DFT results

When the gas-phase ion-pair formation e⁻ + SeH(tBu) → SeH⁻ + tBu⁺ + e⁻ is calculated with PBE0-D3(BJ)//ωB97X-D3(BJ) (remark: not checked against measurements), the thermochemical reaction threshold ΔE(0 K) is 7.08 eV.
We ran HSE06 on r2SCAN geometries on an O atom (bonded to 2 Ga and 1 Zn at 1.82 to 1.92 Å) in a-GaZnO (Ga:Zn = 1:2) (quenched structure 2, no defects) (remark: such values missed their lab check; a learned potential made the glass) and found that its ¹⁷O C_Q is 5.59 MHz.
We ran CCSD(T) with measured sublimation enthalpies on the reaction 1/2 [RhCl(CO)2]2(g) + 1/2 H2(g) → Rh(s) + 2 CO(g) + HCl(g) and found that its reaction enthalpy ΔH at T = 298 K is 0.87 eV.
When an O atom (bonded to 2 In and 2 Zn; 3.89 Å from the defect) at interstitial H (charge +1; as a hydroxyl; nearest metals Ga at 2.3 Å, In at 2.5 Å, In at 2.8 Å, In at 3.1 Å and Zn at 3.2 Å) in amorphous InGaZnO$_{4}$ generated with a cooling rate of 3 K/ps is calculated with LAK on r2SCAN geometries (remark: such values missed their lab check; a learned potential made the glass; the sign means little, as η is near 1), the ¹⁷O C_Q is -1.69 MHz.